## orthorhombic lanthanum scandate [Pnma, orthorhombic]
MS2 results
formation energy per atom: -3.7 eV/atom